DFT results

Within GLLB-SC, ordered Sn0.25Ge0.25Si0.5O2 (space group P1, no. 1) (-0.75% uniaxial strain along [001]) (remark: doubtful) is found to have a direction-averaged hole mass mh (harmonic mean) of 3.356 mₑ. alpha-SnS (space group Pnma) (+1% uniaxial strain along [001], other dimensions held) was studied in rev-vdW-DF2, where its direction-averaged hole mass mh (harmonic mean) equals 0.312 mₑ, its strain energy equals 0.243 meV per atom and its σ_uniaxial (tensile > 0) equals 0.395 GPa. As measured, unstrained SnS (orthorhombic, Pnma) has a hole mass of 0.95 m_e (density-of-states). LuAl2GaO6 (space group R3, no. 146) was studied in PBEsol (remark: doubtful), where its direction-averaged hole mass mh (harmonic mean) equals 2.013 mₑ. ordered Mg0.5Zn0.5O (space group Pm, no. 6) (+2% biaxial strain in the (010) plane, other dimensions held) was studied in PBE, where its direction-averaged hole mass mh (harmonic mean) equals 0.899 mₑ, its strain energy equals 7.777 meV per atom and its mean in-plane stress (negative in compression) equals 4.875 GPa. Within vdW-DF, In2Ga2SSe3 (space group P3m1) is found to have a direction-averaged hole mass mh (harmonic mean) of 0.437 mₑ. Hg3S2Se (space group C2, no. 5) was studied in r2SCAN+rVV10, where its direction-averaged hole mass mh (harmonic mean) equals 1.101 mₑ. Bi2O3 (space group P-3m1) was studied in PBE+D3(BJ), where its direction-averaged hole mass mh (harmonic mean) equals 1.125 mₑ. ordered GeS0.25Se0.75 (space group Pm, no. 6) (-2.4% biaxial strain in the (001) plane) was studied in GLLB-SC, where its direction-averaged hole mass mh (harmonic mean) equals 0.295 mₑ. Within PBE+U, ordered ZnSn0.5Ge0.5O3 (space group R3, no. 146) (remark: doubtful) is found to have a direction-averaged hole mass mh (harmonic mean) of 1.784 mₑ. Ta3VO10 (space group Pm) (+1% biaxial strain in the (001) plane) was studied in GLLB-SC (remark: doubtful), where its direction-averaged hole mass mh (harmonic mean) equals 3.711 mₑ. ScGe2SbTe5 (space group P3m1) was studied in r2SCAN, where its direction-averaged hole mass mh (harmonic mean) equals 0.083 mₑ. CuTe2I (space group P21/c, no. 14) (+6.75% shear strain between [001] and [010]) was studied in PBEsol+D3(BJ), where its direction-averaged hole mass mh (harmonic mean) equals 0.646 mₑ. Within PBE, HgInGaTe4 (space group I-4, no. 82) (+0.75% biaxial strain in the (001) plane) is found to have a direction-averaged hole mass mh (harmonic mean) of 0.167 mₑ, a strain energy of 0.323 meV per atom and a mean in-plane stress (negative in compression) of 0.192 GPa. YInO3 (space group R32, no. 155) was studied in r2SCAN+rVV10 (remark: doubtful), where its direction-averaged hole mass mh (harmonic mean) equals 1.692 mₑ. ordered Hf0.25Zr0.25Ti0.5O2 (space group C2/m, no. 12) (-1% biaxial strain in the (100) plane) was studied in PBE, where its direction-averaged hole mass mh (harmonic mean) equals 2.054 mₑ. Within PBE, an isolated sheet of ordered MoS1.5Te0.5 (+3% biaxial strain in its plane) is found to have a direction-averaged hole mass mh (harmonic mean) of 2.233 mₑ, a strain energy of 23.05 meV per atom and an average in-plane stress σ2D (+ tensile, − compressive) of 3.856 N/m. HfSiO4 (space group F-43m) was studied in LDA (remark: doubtful), where its direction-averaged hole mass mh (harmonic mean) equals 1.924 mₑ. Within LDA, MoAsBr (space group R3m, no. 160) is found to have a direction-averaged hole mass mh (harmonic mean) of 1.064 mₑ, a Voigt–Reuss–Hill shear modulus of 39.73 GPa, a Hill Young's modulus EH of 97.58 GPa, an elastic stiffness coefficient c11 of 173.4 GPa and an elastic stiffness coefficient c12 of 40.50 GPa. Within TASK, PbZnSe2 (space group R3m, no. 160) is found to have a direction-averaged hole mass mh (harmonic mean) of 0.525 mₑ. ordered Na0.5Li0.5Ta0.5Nb0.5O3 (space group C2, no. 5) (-2% biaxial strain in the (100) plane) was studied in PBE (remark: doubtful), where its direction-averaged hole mass mh (harmonic mean) equals 1.924 mₑ. Within PBEsol, PbCdTe2 (space group P3m1, no. 156) is found to have a direction-averaged hole mass mh (harmonic mean) of 0.510 mₑ. Within PBEsol, an isolated sheet of ZrTe2I2 is found to have a direction-averaged hole mass mh (harmonic mean) of 0.603 mₑ. BaSr2Sn3O9 (space group P4/mmm) (+1.6% biaxial strain in the (001) plane) was studied in PBEsol (remark: doubtful), where its direction-averaged hole mass mh (harmonic mean) equals 1.077 mₑ. Within r2SCAN, an isolated sheet of ScBiSb2Te6 is found to have a direction-averaged hole mass mh (harmonic mean) of 0.775 mₑ. Within PBE, Ba2OTe (space group P3m1) (remark: doubtful) is found to have a direction-averaged hole mass mh (harmonic mean) of 1.327 mₑ. Within PBEsol, ordered Ge0.25Si0.75O2 (space group C2, no. 5) is found to have a direction-averaged hole mass mh (harmonic mean) of 2.383 mₑ. Within SCAN, PbAl2ZrO6 (space group P4/mmm, no. 123) (remark: doubtful) is found to have a direction-averaged hole mass mh (harmonic mean) of 0.476 mₑ. Within GLLB-SC, ordered Cd2P3I0.5Cl0.5 (space group C2, no. 5) (+0.8% biaxial strain in the (010) plane) is found to have a direction-averaged hole mass mh (harmonic mean) of 0.569 mₑ. Within TPSS, CdSnSi2O6 (space group C2/c, no. 15) (+2.4% biaxial strain in the (001) plane) is found to have a direction-averaged hole mass mh (harmonic mean) of 1.499 mₑ. ordered InAl0.5Ga0.5O3 (space group R3, no. 146) was studied in LDA, where its direction-averaged hole mass mh (harmonic mean) equals 1.673 mₑ. Within PBE, Cd4Mg2SeS5 (space group P3m1, no. 156) is found to have a direction-averaged hole mass mh (harmonic mean) of 0.400 mₑ. ordered Sn0.5Si0.5C (space group P63mc, no. 186) (-0.75% uniaxial strain along [11-20]) was studied in LDA, where its direction-averaged hole mass mh (harmonic mean) equals 0.514 mₑ.